First-principles data

Task: estimate the PET-OMat-S (machine-learned potential) result for rhombohedral Ca4AgAu2Bi [R-3m, No. 166].
Answer: G_VRH 15.79 GPa, VRH-averaged elastic modulus E 40.81 GPa, stiffness matrix element C11 68.61 GPa, stiffness matrix element C12 31.40 GPa, stiffness matrix element C13 25.03 GPa and stiffness matrix element C33 29.68 GPa

Task: estimate the DFT (PBEsol) result for In4P2AsSb [Amm2].
Answer: G_VRH 26.64 GPa, VRH-averaged elastic modulus E 69.00 GPa, Poisson's ratio (Hill) 0.295 and empirically estimated Vickers hardness 4.023 GPa

Q: What does hybrid DFT (HSE06) give for Nb2FePtSn2 [I-42d]?
A: The G_VRH is 74.58 GPa, the VRH-averaged elastic modulus E is 196.6 GPa, the stiffness matrix element C11 is 295.2 GPa, the stiffness matrix element C12 is 128.0 GPa, the stiffness matrix element C13 is 119.2 GPa and the stiffness matrix element C33 is 297.0 GPa.

Task: estimate the SevenNet-l3i5 (machine-learned potential) result for orthorhombic MoPb3O8 [Immm, No. 71].
Answer: G_VRH 34.03 GPa, VRH-averaged elastic modulus E 90.42 GPa, highest Gamma-point phonon wavenumber of the calculated cell 623.5 cm^-1, Poisson's ratio (Hill) 0.329, polycrystalline longitudinal sound velocity 4.095 km/s and speed of sound (shear waves, polycrystal) 2.070 km/s

Task: estimate the MACE-MPA-0 (machine-learned potential) result for monoclinic Pd3PtSi8 [C2/m, No. 12].
Answer: G_VRH 48.29 GPa, VRH-averaged elastic modulus E 131.0 GPa, highest Gamma-point phonon wavenumber of the calculated cell 397.9 cm^-1, mixing energy relative to PtSi2 and PdSi2 in the Pnnm structure 0.089 meV atom⁻¹, Poisson's ratio (Hill) 0.356 and polycrystalline longitudinal sound velocity 5.841 km/s

Task: estimate the EAM (force field) result for orthorhombic Ag3Au3Cu [Imm2, No. 44].
Answer: G_VRH 35.60 GPa, VRH-averaged elastic modulus E 98.63 GPa, highest Gamma-point phonon wavenumber of the calculated cell 167.6 cm^-1, Poisson's ratio (Hill) 0.385, polycrystalline longitudinal sound velocity 3.646 km/s and speed of sound (shear waves, polycrystal) 1.575 km/s

Task: estimate the MACE-MPA-0 (machine-learned potential) result for cubic NaSr4Ta3O12 [Im-3m, No. 229].
Answer: G_VRH 75.52 GPa, VRH-averaged elastic modulus E 189.6 GPa, stiffness matrix element C11 257.7 GPa, stiffness matrix element C12 64.58 GPa, stiffness matrix element C44 64.04 GPa and highest Gamma-point phonon wavenumber of the calculated cell 825.3 cm^-1

Q: What does PET-OMat-S (machine-learned potential) give for tetragonal Fe2PtPdNi2 [P4/mmm, No. 123]?
A: The G_VRH is 75.94 GPa, the VRH-averaged elastic modulus E is 196.6 GPa, the stiffness matrix element C11 is 291.8 GPa, the stiffness matrix element C12 is 65.39 GPa, the stiffness matrix element C13 is 125.3 GPa and the stiffness matrix element C33 is 216.7 GPa.

Q: What does PET-MAD-S 1.6 (machine-learned potential) give for Sr2ZnHg2Al [P-6m2]?
A: The G_VRH is 19.01 GPa, the VRH-averaged elastic modulus E is 48.81 GPa, the stiffness matrix element C11 is 82.43 GPa, the stiffness matrix element C12 is 31.99 GPa, the stiffness matrix element C13 is 29.66 GPa and the stiffness matrix element C33 is 33.44 GPa.

Task: estimate the DFT (PBEsol) result for monoclinic ScBiO4 [P2/c, No. 13].
Answer: G_VRH 63.47 GPa, VRH-averaged elastic modulus E 165.6 GPa, Poisson's ratio (Hill) 0.305, polycrystalline longitudinal sound velocity 5.684 km/s and speed of sound (shear waves, polycrystal) 3.012 km/s

Task: estimate the PET-OMAD-S (machine-learned potential) result for Hf4AlP [P4/mcc].
Answer: G_VRH 67.46 GPa, VRH-averaged elastic modulus E 169.8 GPa, stiffness matrix element C11 195.1 GPa, stiffness matrix element C12 78.92 GPa, stiffness matrix element C13 82.82 GPa and stiffness matrix element C33 174.6 GPa

Q: What does SevenNet-0 (machine-learned potential) give for monoclinic RuNiGeSi [P21, No. 4]?
A: The G_VRH is 26.46 GPa, the VRH-averaged elastic modulus E is 73.88 GPa, the Poisson's ratio (Hill) is 0.396, the polycrystalline longitudinal sound velocity is 4.366 km/s, the speed of sound (shear waves, polycrystal) is 1.810 km/s and the Debye temperature from elastic wave velocities is 256.8 K.

Task: estimate the MACE-MPA-0 (machine-learned potential) result for orthorhombic Rb2Hg4ScAlTe8 [P222, No. 16].
Answer: G_VRH 5.37 GPa, VRH-averaged elastic modulus E 13.97 GPa, highest Gamma-point phonon wavenumber of the calculated cell 270.6 cm^-1, mixing energy relative to RbHg2ScTe4 and RbHg2AlTe4 in the I222 structure 1.534 meV atom⁻¹, Poisson's ratio (Hill) 0.302 and polycrystalline longitudinal sound velocity 1.912 km/s

Task: estimate the PET-MAD-S 1.6 (machine-learned potential) result for monoclinic FrCuAs [C2/m, No. 12].
Answer: G_VRH 10.98 GPa, VRH-averaged elastic modulus E 28.69 GPa, Poisson's ratio (Hill) 0.307, polycrystalline longitudinal sound velocity 2.506 km/s, speed of sound (shear waves, polycrystal) 1.323 km/s and Debye temperature from elastic wave velocities 138.8 K

Q: What does DFT (r2SCAN) give for tetragonal Rb2AsOF5 [I4mm, No. 107]?
A: The G_VRH is 8.52 GPa, the VRH-averaged elastic modulus E is 22.56 GPa, the stiffness matrix element C11 is 34.10 GPa, the stiffness matrix element C12 is 14.84 GPa, the stiffness matrix element C13 is 15.78 GPa and the stiffness matrix element C33 is 30.69 GPa.

Q: What does DFT (r2SCAN) give for tetragonal KRb4AuO2Te [P4/mmm, No. 123]?
A: The G_VRH is 10.52 GPa, the VRH-averaged elastic modulus E is 27.32 GPa, the stiffness matrix element C11 is 41.22 GPa, the stiffness matrix element C12 is 7.60 GPa, the stiffness matrix element C13 is 14.02 GPa and the stiffness matrix element C33 is 53.20 GPa.

Task: estimate the PET-OMat-S (machine-learned potential) result for rhombohedral SrCuBi [R3m, No. 160].
Answer: G_VRH 19.60 GPa, VRH-averaged elastic modulus E 49.61 GPa, stiffness matrix element C11 82.81 GPa, stiffness matrix element C12 23.11 GPa, stiffness matrix element C13 21.26 GPa and stiffness matrix element C33 40.05 GPa

Task: estimate the PET-OMat-S (machine-learned potential) result for orthorhombic Ti5VIr6 [Immm, No. 71].
Answer: G_VRH 93.83 GPa, VRH-averaged elastic modulus E 246.9 GPa, Poisson's ratio (Hill) 0.316, polycrystalline longitudinal sound velocity 5.096 km/s, speed of sound (shear waves, polycrystal) 2.646 km/s and Debye temperature from elastic wave velocities 358.2 K

Task: estimate the DFT (r2SCAN) result for orthorhombic MnFeNi5Ga [Amm2, No. 38] (remark: doubtful).
Answer: G_VRH 67.42 GPa, VRH-averaged elastic modulus E 179.8 GPa, highest Gamma-point phonon wavenumber of the calculated cell 313.6 cm^-1, mixing energy relative to MnFe6Ga and MnNi6Ga in the P-6m2 structure -11.33 meV atom⁻¹, Poisson's ratio (Hill) 0.333 and polycrystalline longitudinal sound velocity 5.609 km/s

Task: estimate the PET-MAD-S 1.6 (machine-learned potential) result for V3W3N4 [P4mm].
Answer: G_VRH 128.2 GPa, VRH-averaged elastic modulus E 335.2 GPa, stiffness matrix element C11 450.9 GPa, stiffness matrix element C12 244.6 GPa, stiffness matrix element C13 191.5 GPa and stiffness matrix element C33 449.2 GPa

Q: What does PET-OMat-S (machine-learned potential) give for rhombohedral K5CuBi2 [R-3m, No. 166]?
A: The G_VRH is 5.71 GPa, the VRH-averaged elastic modulus E is 15.03 GPa, the stiffness matrix element C11 is 26.78 GPa, the stiffness matrix element C12 is 11.54 GPa, the stiffness matrix element C13 is 3.46 GPa and the stiffness matrix element C33 is 32.33 GPa.

Q: What does rigid-ion Morse (force field) give for MgZnGeO4 [Imma]?
A: The G_VRH is 87.95 GPa, the VRH-averaged elastic modulus E is 226.3 GPa, the highest Gamma-point phonon wavenumber of the calculated cell is 883.4 cm^-1, the mixing energy relative to Mg2GeO4 and Zn2GeO4 in the Fd-3m structure is 1.143 meV atom⁻¹, the Poisson's ratio (Hill) is 0.286 and the polycrystalline longitudinal sound velocity is 7.473 km/s.

Q: What does PET-OMAD-S (machine-learned potential) give for tetragonal Ca2Ir4InGe3 [P-4m2, No. 115]?
A: The G_VRH is 37.01 GPa, the VRH-averaged elastic modulus E is 101.7 GPa, the stiffness matrix element C11 is 166.1 GPa, the stiffness matrix element C12 is 104.8 GPa, the stiffness matrix element C13 is 120.2 GPa and the stiffness matrix element C33 is 195.5 GPa.

Task: estimate the MACE-MPA-0 (machine-learned potential) result for monoclinic Cu2HfS2Se [C2/m, No. 12].
Answer: G_VRH 19.95 GPa, VRH-averaged elastic modulus E 51.95 GPa, Poisson's ratio (Hill) 0.302, polycrystalline longitudinal sound velocity 3.398 km/s, speed of sound (shear waves, polycrystal) 1.811 km/s and Debye temperature from elastic wave velocities 220.4 K